DFT results

## spinel cobalt rhodite
r2SCAN+U results
mean combined spin moment of each Co atom and the polarization it induces: 3 μ_B

## lithium copper chromium oxide (Li4Cu3CrO8) [R-3m]
r²SCAN results
mean combined spin moment of each Cu atom and the polarization it induces: 1.83 μ_B
mean combined spin moment of each Cr atom and the polarization it induces: 2.58 μ_B